With PET-MAD, harmonic, on a structure that the potential relaxed and DFT didn't, we obtain for HfGeF8 in Cccm a lowest optical phonon at Γ (negative if imaginary) by a learned potential of 43 cm⁻¹, a highest phonon at Γ without the LO shift by a learned potential of 790 cm⁻¹, a lowest phonon among the waves that double the cell (negative if imaginary) by a learned potential of 31 cm⁻¹, a most imaginary phonon (negative, or 0 if there is none) by a learned potential of 0 cm⁻¹, a top of the phonon spectrum by a learned potential of 799 cm⁻¹ and a mean phonon frequency by a learned potential of 321 cm⁻¹.

With HSE06, we obtain for BaSr2O3 in P-3m1 a calculated least direct gap of 4.15 eV.

With r2SCAN+rVV10, we obtain for IrWO5 in P-1 (remark: the magnetic order is undecided) a lead of parallel spins over the best other order of 0.0 meV per magnetic atom.

With r2SCAN+rVV10, we obtain for Te2SO3 in Pmn21 a density of 4.88 g/cm³, an energy above competing phases of 169 meV/atom and a cohesive energy of 3.51 eV/atom.

Calculations on the (114) face of Ta3W in Immm with r2SCAN yield a surface energy of 3.1 J/m².

With r2SCAN+rVV10, we obtain for ZnFe2Te4 in I-4 a formation energy of -0.1 eV per atom.

With r2SCAN, we obtain for BaSrHfFePN2H in Pmmn a formation energy of -1.1 eV per atom.

Calculations on SrGe2VO6 in C2 with spin-polarised G₀W₀@HSE06 yield a margin from the conduction edge up to the lowest empty d level by G0W0 from HSE06 of 0.00 eV.